DFT results

Within LAK on r2SCAN geometries, an O atom (bonded to 2 In and 1 Zn; 2.71 Å from the defect) at an O vacancy holding one H (charge -1; as H on metal; the missing O was bonded to 1 In and 2 Ga; nearest metals Ga at 1.6 Å, In at 2.1 Å, Ga at 2.5 Å, Zn at 3.4 Å and In at 3.5 Å) in amorphous InGaZnO4 of low density (5.53 g/cm³) (remark: such values missed their lab check; a learned potential made the glass; metals trap two of the electrons, and in HSE06 such forms are almost never as stable as charge +1; includes a lasting rearrangement of the glass) is found to have an electric quadrupole coupling constant C_Q of the O-17 nucleus of -3.60 MHz.